DFT results

Si dangling bond (backed by two N and one O) with added O near the interface of Si2N2O on Si(001), z = 3.4 Å into amorphous Si<sub>2</sub>N<sub>2</sub>O, with z = 0 at interface 2
functional: HSE06
remark: one site in one model; the passivant also bonds to other atoms
net magnetic moment (spin only) in charge state -1: 0.00 μB
shortest bond distance from the O atom, to a neighbouring Si, charge state -1: 1.577 Å
intrinsic atomic orbital (IAO) partial charge of O in charge state -1: -0.92 e

C vacancy with added 4 H near the interface of SiO2 on the polar faces of 4H-SiC, 3.8 Å deep in 4H-SiC, interface 1, Si-face (0001) 4H-SiC/SiO<sub>2</sub>
functional: HSE06
remark: one site in one model
net magnetic moment (spin only) in charge state +2: 0.00 μB

freestanding 1T-SnS<sub>2</sub> monolayer with one Si adatom
functional: HSE06
remark: the same atoms are lower as another defect; such sites, shapes and spins missed their lab check
net spin magnetic moment (q = +2): 0.0 μB
separation between the Si atom and its closest neighbour, S, for q = +2: 2.35 Å
height of the Si atom above the outermost atomic plane (q = +2): 1.42 Å
Bader charge on Si (q = +2): 1.30 e
net spin magnetic moment (q = +1): 1 μB
separation between the Si atom and its closest neighbour, S, for q = +1: 2.28 Å

Ge monovacancy in the vicinity of the Si<sub>0.75</sub>Ge<sub>0.25</sub>(001)/SiO<sub>2</sub> interface with Si<sub>0.75</sub>Ge<sub>0.25</sub> epitaxially strained to Si, in the Si<sub>0.75</sub>Ge<sub>0.25</sub>, 6.1 Å away from interface 2, site bonded to 1 germanium and 3 silicon atoms
functional: HSE06
remark: one site in one model
net magnetic moment (spin only) in charge state +1: 1 μB
shortest Si–Ge separation across the vacancy, charge state +1: 3.02 Å
maximum Hirshfeld spin moment on a single atom (Si), charge state +1: 0.46 μB

an O vacancy near the interface of amorphous La2O3 on amorphous HfO2, 2.2 Å into the amorphous HfO2 from interface 2, at a site bonded to 4 Hf
functional: HSE06
remark: one site in one model
net magnetic moment (spin only) in charge state -1: 1 μB
shortest Hf-Hf distance across the vacancy in charge state -1: 3.21 Å
maximum Hirshfeld spin moment on a single atom (Hf), charge state -1: 0.34 μB

oxygen interstitial close to the amorphous SiO<sub>2</sub>/amorphous InGaZnO<sub>4</sub> interface, 1.2 Å into the amorphous InGaZnO4 from interface 1, bonded to 1 In + 1 O at charge +2, bonded to 2 Ga + 1 In at charge -2
functional: HSE06
remark: one site in one model
net magnetic moment (spin only) in charge state -2: 0.00 μB
shortest bond distance from the O atom, to a neighbouring Ga, charge state -2: 1.781 Å
intrinsic atomic orbital (IAO) partial charge of O in charge state -2: -0.80 e

interstitial Si near the interface of HfO2/SiO2 on Si(001), 2.5 Å into the amorphous HfO2 from interface 2, the first interface of SiO2 with HfO2, bonded to 1 Hf + 3 O at charge +2, bonded to 1 Hf + 3 O at charge 0
functional: HSE06
remark: one site in one model
net magnetic moment (spin only) in charge state 0: 0.00 μB
shortest bond distance from the Si atom, to a neighbouring O, charge state 0: 1.703 Å
intrinsic atomic orbital (IAO) partial charge of Si in charge state 0: 0.94 e

a regular Ge-Ge bond with added 2 F near the interface of nitrided GeO2 on Ge(001), 1.1 Å into the Ge from interface 2
functional: HSE06
remark: one site in one model
net magnetic moment (spin only) in charge state +1: 1 μB
maximum Hirshfeld spin moment on a single atom (Ge), charge state +1: 0.26 μB

an O vacancy with 2 La in place of 2 Hf beside it near the interface of amorphous HfO2 on monolayer WS2, 1.1 Å into the amorphous HfO2 from interface 1
functional: HSE06+D3(BJ)
remark: one site in one model
net magnetic moment (spin only) in charge state +2: 0.00 μB

O vacancy near the amorphous La<sub>2</sub>O<sub>3</sub>/amorphous SiO<sub>2</sub> interface, a-La<sub>2</sub>O<sub>3</sub> side, 2.9 Å from interface 2, site with 4 La nearest neighbors
functional: HSE06
remark: one site in one model
net magnetic moment (spin only) in charge state +2: 0.00 μB
shortest La-La distance across the vacancy in charge state +2: 3.86 Å

O-deficient site (V_O) with 2 H added, close to the monoclinic HfO<sub>2</sub>(001)/a-SiO<sub>2</sub> interface, interface 1, 0.2 Å deep in the monoclinic HfO<sub>2</sub>
functional: HSE06
remark: one site in one model; the passivant doesn't stay bonded at the defect; the defect moves or rebonds away from this site
net magnetic moment (spin only) in charge state +4: 0.00 μB